## Ca2IrNi4Sb3 in C222, Cu substituting for Ni (site 3 of 3), 1 in 12
GGA-PBEsol results
energy of substitution: 0.28 eV

## ZnSnCSe in #24, arsenic dopant on a selenium site, 25% As substitution
TPSS results
DOS within ~0.4 eV of E_F: 0.245 states/eV per atom

## Hf3Ti2C2N3 in Imm2, neutral Hf vacancy (site 3 of 3), 50-atom cell
HSE06 hybrid DFT results
DOS within ~0.4 eV of E_F: 0.181 states/eV per atom

## NaLiCuAs in #40
PET-MAD-S 1.6 (machine-learned potential) results
polycrystalline transverse sound velocity: 2.131 km/s
θ_D^el: 268.4 K